Q: What does r2SCAN+D3(BJ)-ATM give for a Sn_Ga center (6-fold site) in Ga9Cu2Y3 (C2/m, No. 12) (1 in every 18 substituted)?
A: The energy of substitution is 0.53 eV.

Q: What does r2SCAN meta-GGA give for a Cl_Se center in Ag2BaSiSe2Te2 (C2, No. 5) (1 in every 8 substituted) (remark: doubtful)?
A: The energy of substitution is 0.60 eV.

Q: What does PET-MAD-S 1.6 (machine-learned potential) give for a Si_As center (4-fold site) in RhIrLaAs2 (Cmme, No. 67) (1 in every 12 substituted)?
A: The energy of substitution is -0.52 eV.

Q: What does r2SCAN meta-GGA give for a Zr_Ba center (next to 4 Al and 8 Ga) in AlGa3Ba2 (Fmmm, No. 69) (1 in every 8 substituted)?
A: The energy of substitution is 1.69 eV.